{"compound": "Ba₃PdPt₂Mn₃Ga₃", "space_group": "Cm, #8", "method": "HSE12s", "remark": "doubtful: it includes the strain energy of another functional's geometry", "alloy formation enthalpy from the R3m parent compounds BaPdMnGa and BaPtMnGa [meV atom⁻¹]": 0.887}